Computed values

| Formula | Case | Functional | Remark | Result |
|---|---|---|---|---|
| amorphous In-Ga-Zn oxide (In:Ga:Zn = 2:1:1) | In atom (neighbours O at 2.02, 2.13, 2.16, 2.18 and 2.20 Å; H at 2.09 Å; nearest metal Zn at 2.88 Å; 2.09 Å from the defect) at an O vacancy holding two H (charge +1; as two H on metals; the missing O was bonded to 1 In, 1 Ga and 1 Zn; nearest metals Zn at 1.7 Å, Ga at 2.0 Å, In at 2.3 Å, Ga at 2.8 Å and Zn at 3.6 Å) | r²SCAN | a learned potential made the glass; the structure isn't a minimum in HSE06; this method's Ga and In couplings were 30 to 70% too small in two measured radicals; the isotropic part lacks core polarization; this form is never the stable one in HSE06 | isotropic ¹¹⁵In HFCC -53.5 MHz; A_min(¹¹⁵In) (hyperfine principal value of smallest magnitude) -37.9 MHz; ¹¹⁵In HFCC (intermediate-magnitude principal component) -59.8 MHz; A_max(¹¹⁵In) (hyperfine principal value of largest magnitude) -62.8 MHz |
| amorphous In-Ga-Zn-O (In:Ga:Zn = 3:2:1) | metal with the most spin at an O vacancy (charge +1) | HSE06 on r2SCAN geometries | not checked against measurements; a learned potential made the glass; this method's Ga and In couplings were 30 to 70% too small in two measured radicals; the isotropic part lacks core polarization; such forms are almost never the stable ones; most sites may ionize in a larger cell | isotropic ¹¹⁵In hyperfine coupling (mean over 8 sites where that is In) 3153 MHz; minimum isotropic ¹¹⁵In hyperfine coupling constant among 8 sites where that atom is In 1774 MHz; maximum isotropic ¹¹⁵In hyperfine coupling constant among 8 sites where that atom is In 4702 MHz; scatter (1σ) of the isotropic ¹¹⁵In hyperfine coupling (over 8 sites where that is In) 985 MHz; isotropic ¹¹⁵In hyperfine coupling (mean over the 5 sites where it's bonded to 4 O) 2983 MHz; isotropic ¹¹⁵In hyperfine coupling (mean over the 3 sites where it's bonded to 5 O) 3437 MHz |
| amorphous indium zinc oxide with an atomic In:Zn ratio of 2:1 | In atom (neighbours O at 2.01, 2.11, 2.13 and 2.22 Å; nearest metal In at 3.15 Å; 2.02 Å from the defect) at an O vacancy (charge +1; the missing O was bonded to 2 In and 1 Zn; nearest metals Zn at 2.0 Å, In at 2.0 Å, In at 2.0 Å, In at 3.6 Å and Zn at 3.6 Å) | HSE06 on r2SCAN geometries | not checked against measurements; a learned potential made the glass; the structure isn't a minimum in HSE06; it may ionize in a larger cell; this method's Ga and In couplings were 30 to 70% too small in two measured radicals; the isotropic part lacks core polarization; this form is never the stable one in HSE06 | isotropic ¹¹⁵In HFCC 170 MHz; A_min(¹¹⁵In) (hyperfine principal value of smallest magnitude) 154 MHz; ¹¹⁵In HFCC (intermediate-magnitude principal component) 156 MHz; A_max(¹¹⁵In) (hyperfine principal value of largest magnitude) 200 MHz |
| InGaZnO4 with an amorphous structure | In atom (neighbours O at 2.03, 2.04, 2.05 and 2.09 Å; nearest metal Ga at 3.24 Å; 5.73 Å from the defect) at an O vacancy (charge +1; the missing O was bonded to 2 In, 1 Ga and 1 Zn; nearest metals In at 2.0 Å, Zn at 2.2 Å, Ga at 2.3 Å, In at 2.8 Å and Zn at 3.2 Å) | r²SCAN | not checked against measurements; a learned potential made the glass; it may ionize in a larger cell; this method's Ga and In couplings were 30 to 70% too small in two measured radicals; the isotropic part lacks core polarization; this form is never the stable one in HSE06 | isotropic ¹¹⁵In HFCC 64.0 MHz; A_min(¹¹⁵In) (hyperfine principal value of smallest magnitude) 63.2 MHz; ¹¹⁵In HFCC (intermediate-magnitude principal component) 63.6 MHz; A_max(¹¹⁵In) (hyperfine principal value of largest magnitude) 65.1 MHz |